DFT results

| formula | space group | case | method | result |
|---|---|---|---|---|
| Pb3S2Se | C2/c, monoclinic | -2.4% biaxial strain in the (001) plane | r2SCAN+rVV10 | V/N 27 Å3/atom |
| NaGeSb | R3m, rhombohedral | - | MS1 | V/N 28 Å3/atom |
| HfZrSe3Te | P3m1, trigonal | -0.75% uniaxial strain along [1-100] | SCAN | average DOS within approximately ±0.2 eV of the Fermi level 0.166 states/eV per atom |
| RbHg4P2Bi | R-3m, rhombohedral | - | PET-MAD-S 1.6 (machine-learned potential) | V/N 29 Å3/atom |